MACE-MPA-0 (machine-learned potential) predicts that Cu2FeH6 (Fm-3m) has a cell volume per atom of 6.0 A^3/atom.
DFT-LDA gives NbMo3C2N2 (Pm) a ΔH_f of -0.59 eV atom⁻¹.